{"compound": "MoPt2-type Pt2V", "system": "biaxial ε_∥ = -2.25%, (010) plane", "method": "r2SCAN", "remark": "without LO-TO splitting", "top optical phonon [cm-1]": 232}
{"compound": "MoSnS4", "space_group": "I-4", "method": "PBEsol", "theoretical smallest direct gap [eV]": 0.275}
{"compound": "Ag2CdSSe3Si", "space_group": "No. 8", "system": "biaxial ε_∥ = +1%, (001) plane", "method": "SevenNet-0 (machine-learned potential)", "lowest optical phonon at the zone centre (negative if imaginary) [cm⁻¹]": 32.87}
{"compound": "V-Ga compound VGa", "space_group": "No. 63", "system": "biaxial ε_∥ = +0.75%, (001) plane", "method": "HSE06", "lowest optical phonon at the zone centre (negative if imaginary) [cm⁻¹]": -98.14}
{"compound": "ZrSn", "space_group": "P4/mmm", "method": "HSE06", "theoretical band gap [eV]": 0.00}
{"compound": "wurtzite zinc oxide", "space_group": "No. 186", "method": "LDA", "theoretical smallest direct gap [eV]": 0.809, "measured": "band gap 3.2 eV (300 K)"}
{"compound": "palladium mercury sulfide PdHgS2", "space_group": "No. 156", "method": "MACE-MPA-0 (machine-learned potential)", "volume [Å³/atom]": 21.2}
{"compound": "nickel vanadium telluride NiV2Te4", "space_group": "No. 12", "method": "r²SCAN+rVV10", "remark": "doubtful: it includes the strain energy of another functional's geometry", "energy of formation [eV/atom]": -0.30}